Calculated properties

RbTcF<sub>5</sub> [P4/mmm] was studied in r2SCAN+rVV10, where its cell volume per atom equals 18.1 Å^3/atom. spinel CdSc<sub>2</sub>S<sub>4</sub> was studied in r2SCAN+rVV10, where its cell volume per atom equals 22.1 Å^3/atom.